Computed values

* In4Cu (001) (space group No. 125), t_film = 11.5 Å: GGA-PBEsol work function 3.91 eV
* SnNi3 (0001) (space group No. 194), t_film = 6.3 Å: r²SCAN work function 4.75 eV
* Zn4Pt5W (110) (space group No. 123), t_film = 7.9 Å: GGA-PBEsol work function 4.89 eV
* CaYPd4Al2 (space group P-6m2), (11-20) surface, 10.8 Å film: r2SCAN+D3(BJ) work function 3.79 eV
* La4SnSe3 (space group I4/mmm), (100) surface, 15.4 Å film: GGA-PBEsol work function 2.94 eV
* In6Cu7 (10-11) (space group No. 166), t_film = 8.9 Å: GGA-PBEsol work function 4.26 eV
* RhPt2 (space group I41/amd), (001) surface, 11.6 Å film: r²SCAN work function 5.48 eV
* Sn6Cu2Au3Co (100) (space group No. 12), t_film = 19.4 Å: r²SCAN work function 4.72 eV
* TiTaIr2 (space group P4/mmm), (110) surface, 4.1 Å film: HISS work function 4.47 eV
* SnInPd4Ca2 (10-10) (space group No. 164), t_film = 7.9 Å: GGA-PBEsol work function 3.56 eV
* RhMnHf2 (110) (space group No. 123), t_film = 6.7 Å: HSE06 (remark: doubtful) work function 4.07 eV
* Ni3PtCo3 (0001) (space group No. 176), t_film = 10.2 Å: r2SCAN+rVV10 work function 5.06 eV
* Sn2Au3Ge2 (001) (space group No. 12), t_film = 12.5 Å: HSE06 work function 4.51 eV
* CuAg (001) (space group No. 11), t_film = 6.0 Å: GAM (remark: doubtful) work function 4.20 eV
* MnCaSb2 (101) (space group No. 129), t_film = 11.9 Å: r²SCAN (remark: not the ground state; doubtful) work function 4.29 eV
* GaPdSc (11-20) (space group No. 187), t_film = 6.5 Å: HSE06 work function 4.37 eV
* Fe4RuTi5 (110) (space group No. 123), t_film = 8.3 Å: r²SCAN work function 4.59 eV
* Al2ZnAu2 (010) (space group No. 59), t_film = 6.5 Å: HSE06 (remark: doubtful) work function 4.47 eV
* HfZrMoZn (space group P4mm), (110) surface, 4.8 Å film: HSE12+SOC work function 4.24 eV
* Co4Ni5 (space group I4/mmm), (100) surface, 14.7 Å film: GGA-PBEsol work function 4.68 eV
* Sc5SeS5 (010) (space group No. 2), t_film = 10.9 Å: r2SCAN+SOC work function 3.40 eV
* Cu4MnSc5 (101) (space group No. 123), t_film = 12.5 Å: EV93 work function 3.09 eV
* In2Hf (010) (space group No. 65), t_film = 13.5 Å: HSE06 work function 3.85 eV
* Au4TiMg (110) (space group No. 123), t_film = 9.6 Å: MS1 work function 4.51 eV
* SnNbY (100) (space group No. 129), t_film = 6.2 Å: HISS work function 3.70 eV
* MnSbTe (space group No. 156), two-dimensional crystal, 2-layer-thick film: HISS (remark: doubtful: this k-mesh is coarse for a metal) work function 5.37 eV
* Ga3NbTi4 (100) (space group No. 139), t_film = 4.4 Å: GGA-PBEsol work function 4.18 eV
* CoCaLiH6, slab model of the (110) surface, ca. 9 Å thick, outermost hydrogen exchanged for chlorine: r²SCAN (remark: doubtful) work function 3.86 eV
* UAsS (100) (space group No. 129), t_film = 9.5 Å: HSE06 work function 3.83 eV
* Co5Fe2Ge (100) (space group No. 55), t_film = 7.3 Å: HSE06 (remark: doubtful) work function 4.05 eV
* AgMn2Hf3 (110) (space group No. 123), t_film = 6.6 Å: GGA-PBEsol work function 4.17 eV
* PdNi3GeSi (space group P3m1), (11-20) surface, 5.9 Å film: r²SCAN work function 4.80 eV